Formula; Space group; Theory; V/N [Å3/atom]
ScSiY; I4/mmm; r2SCAN; 22.9
CsF5PdRb2; P4/mbm; r2SCAN; 20.3
As2BaPdRh; I-4m2; r2SCAN; 22.2
Ag2Al9Y3; Immm; r2SCAN; 19.3